Calculated properties

We ran r2SCAN+rVV10 on RbSc5Te8 (rubidium scandium telluride) in C2/m, No. 12 and found that its EFG tensor eigenvalue Vzz for Rb is 2.95 ×10²¹ V/m², its Rb-site field-gradient asymmetry parameter is 0.68, its unsigned quadrupole coupling constant (QCC) of Rb is 9.52 MHz and its highest-frequency Rb NQR line is 5.11 MHz. When Rb2TeSe4 in C2/m, No. 12 is calculated with r2SCAN+rVV10, the EFG tensor eigenvalue Vzz for Se is 49.0 ×10²¹ V/m² and the Se-site field-gradient asymmetry parameter is 0.78. When the Sc-Co-Pt compound Sc2CoPt9 in P4/mmm, No. 123 is calculated with r²SCAN, the EFG tensor eigenvalue Vzz for Sc is -0.01 ×10²¹ V/m², the EFG tensor eigenvalue Vzz for Co is -3.47 ×10²¹ V/m², the Co-site field-gradient asymmetry parameter is 0.00, the unsigned quadrupole coupling constant (QCC) of Co is 35.3 MHz and the highest-frequency Co NQR line is 7.56 MHz. We ran r²SCAN on Zr2Ni2Pd2InAl in P-4m2, No. 115 and found that its EFG tensor eigenvalue Vzz for Al is 0.19 ×10²¹ V/m², its Al-site field-gradient asymmetry parameter is 0.00, its unsigned quadrupole coupling constant (QCC) of Al is 0.671 MHz and its highest-frequency Al NQR line is 0.201 MHz. We ran r2SCAN+rVV10 on CsTmS2 (cesium thulium sulfide) in R-3m, No. 166 and found that its EFG tensor eigenvalue Vzz for Cs is -19.2 ×10²¹ V/m², its Cs-site field-gradient asymmetry parameter is 0.00, its unsigned quadrupole coupling constant (QCC) of Cs is 1.59 MHz, its highest-frequency Cs NQR line is 0.341 MHz, its EFG tensor eigenvalue Vzz for S is -0.37 ×10²¹ V/m² and its S-site field-gradient asymmetry parameter is 0.00. When Ca2Rh3As2 (calcium rhodium arsenide) in C2/m, No. 12 is calculated with r²SCAN, the EFG tensor eigenvalue Vzz for Ca is 1.99 ×10²¹ V/m², the Ca-site field-gradient asymmetry parameter is 0.39, the unsigned quadrupole coupling constant (QCC) of Ca is 1.96 MHz, the highest-frequency Ca NQR line is 0.414 MHz, the EFG tensor eigenvalue Vzz for As is -2.58 ×10²¹ V/m² and the As-site field-gradient asymmetry parameter is 0.27. We ran r²SCAN on Ho3Ni6Si2 (holmium nickel silicide) in Im-3m, No. 229 and found that its EFG tensor eigenvalue Vzz for Ni is 1.93 ×10²¹ V/m², its Ni-site field-gradient asymmetry parameter is 0.35, its unsigned quadrupole coupling constant (QCC) of Ni is 7.58 MHz, its highest-frequency Ni NQR line is 3.86 MHz, its EFG tensor eigenvalue Vzz for Si is -0.39 ×10²¹ V/m² and its Si-site field-gradient asymmetry parameter is 0.00. When the Sr-In-Ga compound Sr3InGa in C2/m, No. 12 is calculated with r²SCAN, the EFG tensor eigenvalue Vzz for In is -10.5 ×10²¹ V/m², the In-site field-gradient asymmetry parameter is 0.69, the unsigned quadrupole coupling constant (QCC) of In is 196 MHz, the highest-frequency In NQR line is 31.4 MHz, the EFG tensor eigenvalue Vzz for Ga is -1.73 ×10²¹ V/m² and the Ga-site field-gradient asymmetry parameter is 0.42. We ran r²SCAN on Ti2Ir2PdCuAl2 in P-4m2, No. 115 and found that its EFG tensor eigenvalue Vzz for Ti is 0.60 ×10²¹ V/m², its Ti-site field-gradient asymmetry parameter is 0.98, its unsigned quadrupole coupling constant (QCC) of Ti is 3.61 MHz, its highest-frequency Ti NQR line is 0.693 MHz, its EFG tensor eigenvalue Vzz for Pd is 0.61 ×10²¹ V/m² and its Pd-site field-gradient asymmetry parameter is 0.00. When RbIBr4 in C2/c, No. 15 is calculated with r2SCAN+rVV10, the EFG tensor eigenvalue Vzz for Rb is 2.01 ×10²¹ V/m², the Rb-site field-gradient asymmetry parameter is 0.78, the unsigned quadrupole coupling constant (QCC) of Rb is 6.49 MHz, the highest-frequency Rb NQR line is 3.56 MHz, the EFG tensor eigenvalue Vzz for I is -156 ×10²¹ V/m² and the I-site field-gradient asymmetry parameter is 0.01. We ran r²SCAN on CaIrIn6 in P4/mmm and found that its EFG tensor eigenvalue Vzz for Ca is 1.99 ×10²¹ V/m², its Ca-site field-gradient asymmetry parameter is 0.00, its unsigned quadrupole coupling constant (QCC) of Ca is 1.96 MHz and its highest-frequency Ca NQR line is 0.420 MHz. We ran r²SCAN on ScZr9In2 in P4/mmm and found that its EFG tensor eigenvalue Vzz for Sc is -1.11 ×10²¹ V/m², its Sc-site field-gradient asymmetry parameter is 0.00, its unsigned quadrupole coupling constant (QCC) of Sc is 5.90 MHz, its highest-frequency Sc NQR line is 1.26 MHz, its EFG tensor eigenvalue Vzz for In is 1.90 ×10²¹ V/m² and its In-site field-gradient asymmetry parameter is 0.00.